DFT results

According to r2SCANh, As1 Ca16 La7 O48 Sb8 (P1) has a ΔE_f of -2.8 eV per atom. At the DFT-HSE06 level, In1 S2 Sm1 (R-3m) shows a ΔE_f of -1.5 eV per atom. According to r2SCANh, Co4Mn3CrS8 (P-4) has a ΔE_f of -0.9 eV per atom. At the DFT-r2SCAN level, Mg1 O6 Pb1 Te1 (P-31c) shows a ΔE_f of -1.5 eV per atom. At the DFT-r2SCAN level, BaCaH4 (Pnma) shows a ΔE_f of -0.6 eV per atom. According to DFT-r2SCAN, BaInGe4N7 (P63mc) has a ΔE_f of -0.4 eV per atom. According to DFT-HSE06, cubic thulia has a ΔE_f of -3.8 eV per atom. Measurements on it find a formation enthalpy of -1889 kJ/mol, or -3.915 eV/atom (C-type (bcc), 298.15 K). According to DFT-r2SCAN, Hg1 Rh2 S4 (P-3m1) has a ΔE_f of -0.4 eV per atom. According to r2SCAN+U, Ir1 Li1 Ni16 O18 (P312) has a ΔE_f of -1.2 eV per atom. At the r2SCAN+rVV10 level, As1 Li1 O6 Te1 (P321) shows a ΔE_f of -1.4 eV per atom. According to r2SCANh, Li12Hf5TiN12 (P1) has a ΔE_f of -1.3 eV per atom. According to DFT-r2SCAN, H1 Pd8 Sn16 (Immm) has a ΔE_f of -0.3 eV per atom. According to r2SCAN+rVV10, ZrSiSe (P4/nmm) has a ΔE_f of -1.2 eV per atom. At the DFT-r2SCAN level, Cr1 O6 W2 (P4₂/mnm) shows a ΔE_f of -2.2 eV per atom. According to r2SCANh, Mg23 Mo8 N32 Sn1 (Cm) has a ΔE_f of -0.9 eV per atom. According to DFT-r2SCAN, Mg2Cd15Si6B2O32 (P-1) has a ΔE_f of -2.0 eV per atom.